DFT results

## anosovite-type tritantalum pentanitride
r²SCAN results
density: 9.95 g/cm³
energy above competing phases: -114 meV/atom
cohesive energy: 7.25 eV/atom
experimental value: density 9.85 g/cm³

## BaMg₉Pt₂(101) slab (I4₁/amd)
r²SCAN results
remark: on the Mg side of (101), with the saddle 0.33 eV below the gas
barrier to splitting gaseous H2S in r2SCAN: 0.00 eV

## Hf₃Ge₂As₄(001) slab (Pnma)
r2SCAN+rVV10 results
surface energy: 1.34 J/m2

## Y₅Pt₂In₄ (Pbam)
r²SCAN results
volume: 24.4 Å³/atom

## Ir₆ZnAl₅(010) slab (Cmmm)
r²SCAN results
remark: on the IrAl side of (010), nearest to Al and Ir
barrier to splitting adsorbed H2O in r2SCAN: 0.52 eV
barrier to splitting gaseous H2O in r2SCAN: 0.01 eV
energy of H2O's fragments side by side in r2SCAN: -1.25 eV
transition-state energy for splitting H2O in r2SCAN: 0.01 eV

## Pt7Al (Fm-3m), (331) surface
r²SCAN results
surface energy: 1.89 J/m2

## ZrGeO₃ (R3̄)
r²SCAN results
formation energy: -2.55 eV/atom

## α-TiP (Ti(HPO₄)₂·H₂O)
r2SCAN+rVV10 results
formation energy: -2.12 eV/atom

## Ag₂MgSnTe₄ (I4̄2m)
r2SCAN+rVV10 results
calculated band gap: 0.40 eV

## ZnAlTaO5 (Cc)
r²SCAN results
volume: 10.3 Å³/atom

## Fe₄SiBi₂(110) slab (I4/mcm)
r²SCAN results
surface energy: 0.34 J/m2

## Cu₆Ge₅O₁₄(CO₄) (P1)
r2SCAN+U results
density: 3.60 g/cm³
energy above competing phases: 94 meV/atom